{"formula": "cubic Li6PO5I", "sg": "F-43m", "case": "(001) biaxial strain, ε = +1%", "xc": "MS0", "strain energy per atom [meV per atom]": 0.055, "mean in-plane stress (negative in compression) [GPa]": 1.164}
{"formula": "tetragonal vanadium copper germanide (VCu2Ge)", "sg": "I4/mmm", "case": "+1% uniaxial deformation along [110]", "xc": "SevenNet-0 (machine-learned potential)", "strain energy per atom [meV per atom]": 0.781, "uniaxial stress (+ tensile, − compressive) [GPa]": 1.866}
{"formula": "monoclinic Li2AgAsSeS3", "sg": "Cm", "case": "(100) biaxial strain, ε = -1.2%", "xc": "r2SCAN", "strain energy per atom [meV per atom]": 1.783, "mean in-plane stress (negative in compression) [GPa]": -1.024}
{"formula": "monoclinic intermetallic Ti4Mo3", "sg": "C2/m", "case": "+3% biaxial strain in (100), no Poisson relaxation", "xc": "SevenNet-l3i5 (machine-learned potential)", "strain energy per atom [meV per atom]": 28.12, "mean in-plane stress (negative in compression) [GPa]": 8.772}
{"formula": "rhombohedral Na2ZrSeO6", "sg": "R-3", "case": "(0001) biaxial strain, ε = -2%", "xc": "PBEsol", "strain energy per atom [meV per atom]": 9.005, "mean in-plane stress (negative in compression) [GPa]": -6.312}
{"formula": "trigonal In5AlP4As2", "sg": "P3m1", "case": "(11-20) biaxial strain, ε = +1%", "xc": "GFN1-xTB (tight binding)", "strain energy per atom [meV per atom]": 1.611, "mean in-plane stress (negative in compression) [GPa]": 1.009}
{"formula": "orthorhombic silver aluminum sulfide (AgAlS2)", "sg": "Pna2_1", "case": "-1.5% uniaxial deformation along [001]", "xc": "r2SCAN", "strain energy per atom [meV per atom]": 1.230, "uniaxial stress (+ tensile, − compressive) [GPa]": -1.213}
{"formula": "trigonal intermetallic LaAu2CdGa2", "sg": "P-3m1", "case": "+3% strain along the [0001] axis, no transverse cell relaxation", "xc": "MACE-MPA-0 (machine-learned potential)", "strain energy per atom [meV per atom]": 5.249, "uniaxial stress (+ tensile, − compressive) [GPa]": 2.444}
{"formula": "C54 TiSi2", "sg": "Fddd", "case": "+1.5% shear strain between [100] and [001]", "xc": "PET-OMat-S (machine-learned potential)", "strain energy per atom [meV per atom]": 1.054, "shearing stress [GPa]": 1.560}
{"formula": "hexagonal intermetallic TiMoCo6", "sg": "P-6m2", "case": "(0001) biaxial strain, ε = -1%", "xc": "SevenNet-l3i5 (machine-learned potential)", "strain energy per atom [meV per atom]": 2.689, "mean in-plane stress (negative in compression) [GPa]": -3.755}
{"formula": "cubic intermetallic NpAl3", "sg": "Pm-3m", "case": "+4.5% strain along the [110] axis, no transverse cell relaxation", "xc": "SevenNet-0 (machine-learned potential)", "remark": "not the ground state", "strain energy per atom [meV per atom]": 12.77, "uniaxial stress (+ tensile, − compressive) [GPa]": 4.507}
{"formula": "RbMg4Sb3", "sg": "P4/mmm", "case": "-1% uniaxial strain along [001]", "xc": "PBE0", "strain energy per atom [meV per atom]": 0.275, "uniaxial stress (+ tensile, − compressive) [GPa]": -0.320}